Simulation summary

crystal, case, theory, remark, pre-reaction adsorption energy (negative = favorable) [eV]
4H-SiC(000-1) slab whose top-layer C atoms are each capped with a single H, "etch step (*Si)3CH + HCl(g) → (*Si)2CH2 + *SiCl (HCl breaking the C-Si back bond), 0.98 nm² cell", HSE06-D3(BJ)//r2SCAN+rVV10 with a ωB97M-V cluster correction, not checked against measurements; on the hexagonally stacked one of this polytype's two terraces, -0.18